DFT results

| formula | space group | system | theory | result |
|---|---|---|---|---|
| In$_{4}$Ga$_{2}$As$_{3}$Sb$_{3}$ | P3m1, no. 156 | -0.5% [1$\bar{1}$00] uniaxial strain | PET-OMat-S (machine-learned potential) | frequency of the lowest Γ-point optical mode (negative values denote imaginary frequencies) 23.61 cm⁻¹ |
| Zr$_{3}$ScCd$_{4}$ | I4mm, no. 107 | - | PBEsol | DOS within ~0.2 eV of E$_{F}$ 0.572 states/eV per atom; polycrystalline shear modulus in the Voigt-Reuss-Hill approximation 38.84 GPa; Hill Young's modulus E$_{H}$ 101.2 GPa; C11 116.3 GPa; C12 60.29 GPa; C13 75.26 GPa |